InNiO3 (R3c), (11-20) surface, 10.4 Å film by HSE06 hybrid DFT -> net magnetic moment μ 0.2 Bohr magnetons per atom
double perovskite strontium aluminum niobate, Rb dopant on a Sr site (Rb_Sr), 1 out of 8 by PET-OMat-S+D3(BJ) (machine-learned potential) -> energy of substitution 4.1 eV
D022 tantalum trialuminide, Ir dopant on a Ta site (Ir_Ta), 1 out of 9 by vdW-DF-C09 (remark: doubtful: it includes the strain energy of another functional's geometry) -> energy of substitution -0.1 eV
TiPdGe (titanium palladium germanide) (#157), Ru dopant on a Pd site (Ru_Pd), 1 out of 9 by r2SCAN meta-GGA -> lattice parameter a 6.595 Å, cell length c 3.691 Å, avg. dopant–NN distance (4 neighbors) 2.468 Å, relative change in mean atomic volume -0.355 %
intermetallic Mn3Fe3Co2Ni4 (#99), Pt dopant on a Ni site (Pt_Ni) (site 1 of 4), with 12.5% platinum by DFT (PBEsol) -> D(E) averaged from about 0.4 eV below to about 0.4 eV above EF 1.197 states/eV per atom, spin polarisation near the Fermi level 13.86 %, total spin moment per cell 24.04 μB, largest local spin magnetic moment μ_spin 2.523 μB
intermetallic Ti6Ir7Al16 (#225), vanadium dopant on a Ti site, 1 out of 6 by r2SCAN+SOC -> energy of substitution 0.6 eV
GaAlBP3 (P3m1), Ge substituting for B (site 1 of 2), 1 in 6 by r2SCAN meta-GGA -> lattice parameter a 3.684 Å, cell length c 18.29 Å, avg. dopant–NN distance (4 neighbors) 2.487 Å, relative change in mean atomic volume 2.637 %
Zr2NiP2 (zirconium nickel phosphide) (#194) by N12 -> D(E) averaged from about 0.2 eV below to about 0.2 eV above EF 0.184 states/eV per atom
BaSrUNiO6 (F-43m) by HSE06 hybrid DFT (remark: doubtful) -> direction-averaged hole mass mh (harmonic mean) 1.175 m_e, maximum phonon frequency at Γ (simulation cell) 791.6 cm-1
MnFe2Pt (I4/mmm), (100) surface, 7.2 Å film by HSE12s (remark: not the ground state) -> computed band-gap energy 0.0 eV
intermetallic TaPd8 (#139), (100) surface plane, d_slab = 8.2 Å by BLYP -> workfunction 4.3 eV
intermetallic PtPd9Au2 (#123), In dopant on a Pd site (In_Pd) (site 2 of 4), 1 out of 18 by r2SCAN meta-GGA -> energy of substitution -1.8 eV
intermetallic BaIn2Ir4Sn4 (#121) by MACE-MPA-0 (machine-learned potential) -> lowest optical phonon frequency at Γ (imaginary shown as negative) 52.63 cm-1
Sb4O2S2TeSe (#8) by DFT-LDA (remark: doubtful: it includes the strain energy of another functional's geometry) -> E_f -0.7 eV per atom
Sc2NbZn (P4/mmm), (110) surface, 4.3 Å film by PBEsol+DMFT -> largest persistent d-electron local moment in the paramagnet 0.171 μB, largest unscreened (instantaneous) d-shell local moment 1.821 μB, ratio of the quasiparticle effective mass to the band mass 1.056
intermetallic Ti2WNi (#123), (110) surface plane, d_slab = 8.8 Å by r2SCAN meta-GGA -> γ_surf 2.4 J/m^2
Ge3O4, (010)-cut slab, around 12 angstroms thick, outermost oxygen swapped out for sulfur by r2SCAN meta-GGA -> E_vac − E_VBM 5.1 eV
MgVGaO4 (Imma), neutral O vacancy (next to 1 Ga, 1 Mg and 2 V), 28-atom cell by r2SCAN+D3(BJ) -> D(E) averaged from about 0.4 eV below to about 0.4 eV above EF 0.116 states/eV per atom, spin polarisation near the Fermi level 99.94 %, total spin moment per cell 8 μB, largest local spin magnetic moment μ_spin 1.607 μB
H2MnAsO5 (#15), neutral vacant H site (Va_H), periodic cell with 36 atoms by CAM-B3LYP (remark: not the ground state) -> computed largest energy gap near the Fermi level 6.224 eV, computed gap between the highest occupied and lowest unoccupied levels 6.224 eV, total spin moment per cell 15 μB, largest local spin magnetic moment μ_spin 3.450 μB
Nb4BSi (P4/mcc), V substituting for Nb, 1 in 16 by MS1 (remark: doubtful: the cells may differ in a second way, such as a distortion that only some of them made, so their differences needn't come from the stated change) -> D(E) averaged from about 0.4 eV below to about 0.4 eV above EF 0.500 states/eV per atom
intermetallic SrCa3Pd4Ag4 (#25) by r2SCAN meta-GGA -> average distance between Sr and its 16 nearest neighbours 3.333 Å
Hf3Ti2C2N3 (#44), (010) surface plane, d_slab = 8.9 Å by DFT-LDA -> workfunction 3.1 eV
intermetallic Ba2Mg6Sn3 (#157) by HSE06 hybrid DFT -> D(E) averaged from about 0.4 eV below to about 0.4 eV above EF 0.302 states/eV per atom
intermetallic Bi2Pd (#225), (110) surface plane, d_slab = 9.5 Å by r2SCAN meta-GGA -> γ_surf 0.6 J/m^2
intermetallic GdNiAl (#189), Zr dopant on a Gd site (Zr_Gd), 1 out of 9 by HSE06 hybrid DFT -> D(E) averaged from about 0.4 eV below to about 0.4 eV above EF 0.534 states/eV per atom, spin polarisation near the Fermi level 3.68 %, total spin moment per cell 58.83 μB, largest local spin magnetic moment μ_spin 7.157 μB
TiVInC (titanium vanadium indium carbide) (#164), neutral vacant vanadium site (Va_V), 32-atom simulation cell, with respect to the elemental phases by HSE06 hybrid DFT (remark: doubtful: it includes the strain energy of another functional's geometry) -> E_f 2.8 eV
VPd2NiGe2 (vanadium palladium nickel germanide) (#11), (001) surface plane, d_slab = 7.2 Å by r2SCAN meta-GGA -> net magnetic moment μ 0.5 Bohr magnetons per atom
intermetallic NbAu2 (#139), Hf dopant on a Nb site (Hf_Nb), 1 out of 9 by HSE06 hybrid DFT -> energy of substitution -1.1 eV
La3AlO6 (lanthanum aluminum oxide) (#36) by HSE06 hybrid DFT -> computed largest energy gap near the Fermi level 5.841 eV, computed gap between the highest occupied and lowest unoccupied levels 5.841 eV
intermetallic Ir3Rh, (111)-cut slab, around 9 angstroms thick, outermost rhodium swapped out for zirconium by LDA (VWN) (remark: doubtful) -> D(E) averaged from about 0.2 eV below to about 0.2 eV above EF 0.903 states/eV per atom
InNbO3 (indium niobium oxide) (#148), ultrathin sheet, number of layers: 2 by HSE12 -> computed lowest direct band-gap energy E_dir 2.070 eV
RbBS3 (#14), (001) surface plane, d_slab = 8.4 Å by HISS (remark: doubtful: it includes the strain energy of another functional's geometry) -> γ_surf 0.3 J/m^2